a shorted capacitor of polar (Pca21) Hf0.5Zr0.5O2 (111) between Rh(111) electrodes (6 cation planes thick, ordered alloy, fcc Rh strained to fit the film, abrupt single-domain model, polarization counted from cubic fluorite, with 1 O added for each outermost cation at its top interface, polarized away from the top interface) was studied in r2SCAN+rVV10 (remark: not checked against measurements), where its Φ$_n$(top interface) − Φ$_n$(stoichiometric top interface) equals 0.77 eV.